Computed values

orthorhombic V3SiC (space group Cmcm), substitutional phosphorus impurity at the carbon site, 1 in 6; r2SCAN; substitution energy 1.76 eV
monoclinic LiSb3O8 (space group P21/c), substitutional zinc impurity at the lithium site, 1 in 4; r2SCAN; substitution energy 1.72 eV
tetragonal digallium pentatelluride (Ga2Te5) (space group I4/m), substitutional vanadium impurity at the gallium site, 1 in 8; PBEsol; substitution energy 1.18 eV
CuAlTe2 (space group I-42d), Ge substituting for Te, 1 in 16; SG4; substitution energy 1.89 eV
monoclinic Bi2Sr2O2Se3 (space group C2/m), substitutional sulfur impurity at the selenium site (10-fold site), 1 in 9; HSE06; substitution energy -0.07 eV
monoclinic In7N3P3As (space group Cm), substitutional zinc impurity at the indium site (site 3 of 7), 1 in 14; PBEsol (remark: doubtful: it relaxed to a cell whose proportions differ from the given one's by over 8%); substitution energy 0.14 eV
cubic perovskite BaNbO3 (space group Pm-3m), Al substituting for Nb, 1 in 7; PBEsol; substitution energy -0.63 eV
hexagonal Au3Ni2Ti3 (space group P-62m), substitutional scandium impurity at the titanium site, 1 in 9; r²SCAN+rVV10; substitution energy -0.65 eV
C38-type manganese aluminum germanide, substitutional iron impurity at the germanium site, 1 in 8; HSE06 (remark: doubtful: it includes the strain energy of another functional's geometry); substitution energy 1.19 eV
monoclinic Zn2CdTe3 (space group Cc), substitutional thallium impurity at the cadmium site, 1 in 6; PBEsol (remark: doubtful); substitution energy 1.21 eV
CaMg8Y3 (space group P3m1), La substituting for Y (next to 3 Ca, 12 Mg and 1 Y), 1 in 9; BLYP (remark: doubtful: it includes the strain energy of another functional's geometry); substitution energy -0.11 eV
orthorhombic CrMg3N4 (space group Pmn21), substitutional carbon impurity at the nitrogen site (site 2 of 3), 1 in 16; HSE06; substitution energy 3.99 eV
trigonal BaSbAs (space group P3m1), substitutional aluminum impurity at the arsenic site, 1 in 9; r2SCAN (remark: doubtful: the cells may differ in a second way, such as a distortion that only some of them made, so their differences needn't come from the stated change); substitution energy 0.50 eV
B2 nickel monoaluminide (space group Pm-3m), substitutional titanium impurity at the nickel site, 1 in 16; LAK (remark: doubtful: it includes the strain energy of another functional's geometry); substitution energy 1.68 eV
MoRh2 (space group Pnma), Fe substituting for Rh (site 1 of 2), 1 in 16; PET-OMat-S (machine-learned potential); substitution energy 0.73 eV
Sc9ZrAl2 (space group P4/mmm), Ge substituting for Al, 1 in 4; r²SCAN+SOC (remark: doubtful: it includes the strain energy of another functional's geometry); substitution energy -0.57 eV